Calculated properties

r2SCAN meta-GGA gives a tetragonal UCuPO(100) slab (space group P4/nmm) (3.7 Å thin film) (remark: doubtful: it includes the strain energy of another functional's geometry) a surface energy γ of 1.2 J/m^2.
HSE06 hybrid DFT predicts that vanadium on the Al site in zinc aluminate spinel (space group Fd-3m) (1 in every 8 substituted) has an energy of substitution of 1.1 eV.
BLYP gives monoclinic Na₂Pb₂S₃ (space group C2/m) an electron effective mass m* of 0.50 m₀.
PBEsol+SOC gives As on the Sb site (As_Sb) in trigonal EuMg₂Sb₂ (space group P-3m1) (doped with 25% arsenic) a density of states within about 0.4 eV of the Fermi energy of 1.103 states/eV per atom, a net spin magnetisation per cell of 13.91 Bohr magnetons, a maximum site-projected spin moment of 6.562 Bohr magnetons and a max. abs. orbital moment on a single atom of 0.292 Bohr magnetons.
DFT (PBEsol) gives Ca6Pt5Au (space group Immm) a density of states within about 0.4 eV of the Fermi energy of 0.240 states/eV per atom.
MS1 gives Mn substituting for Pt in PtCoO2 (space group R-3m) (1 in 7) a density of states within about 0.4 eV of the Fermi energy of 0.173 states/eV per atom, a spin polarization P close to the Fermi level of 12.17 %, a net spin magnetisation per cell of 4.09 Bohr magnetons and a maximum site-projected spin moment of 3.912 Bohr magnetons.
r2SCAN meta-GGA predicts that a tetragonal CrRh₂(001) slab (space group I4₁/amd) (5.6 Å thin film) (remark: doubtful) has a density of states within about 0.2 eV of the Fermi energy of 1.147 states/eV per atom, a spin polarization P close to the Fermi level of 28.94 % and a maximum site-projected spin moment of 3.375 Bohr magnetons.
MACE-MPA-0+D3(BJ) (machine-learned potential) gives Ti on the In site (Ti_In) in wurtzite indium arsenide (1 in every 18 substituted) an energy of substitution of 0.5 eV.
WC predicts that the (001) surface of NbNi2 (space group I4/mmm) (3.9 Å film) (remark: doubtful: it includes the strain energy of another functional's geometry) has a surface energy γ of 2.7 J/m^2.
DFT (PBEsol) predicts that cubic ScRuNiZn (space group F-43m) has an E_f of -0.3 eV atom⁻¹.
HSE06 hybrid DFT gives monoclinic W₄STe₇ (space group Pm) a calculated largest gap near E_F of 1.022 eV and a calculated energy separation between the highest filled and lowest empty states of 1.022 eV.
HSE06 hybrid DFT gives tetragonal MgCd₂Hg₂S₅ (space group I-4m2) a calculated largest gap near E_F of 1.722 eV and a calculated energy separation between the highest filled and lowest empty states of 1.722 eV.
r2SCAN meta-GGA predicts that O on the N site (O_N) (next to 3 Ta and 3 Ti) in trigonal Ti₃TaAl₂N₂ (space group P3m1) (1 in every 8 substituted) has an energy of substitution of -0.7 eV.
vdW-DF2 predicts that Y on the Sc site (Y_Sc) in hexagonal ScRh₃B₄ (space group P6₃/m) (1 in every 4 substituted) has a density of states within about 0.4 eV of the Fermi energy of 0.193 states/eV per atom.
DFT (PBEsol) predicts that Sb on the Sn site (Sb_Sn) in cubic La₄Sn₃ (space group I-43d) (1 in every 12 substituted) has a density of states within about 0.4 eV of the Fermi energy of 0.720 states/eV per atom.
PET-OMat-S (machine-learned potential) predicts that tetragonal Ti₄Ru₅Sn (space group P4/mmm) (remark: without LO-TO splitting) has a highest phonon wavenumber at q = 0 (without LO–TO splitting) of 363 cm^-1.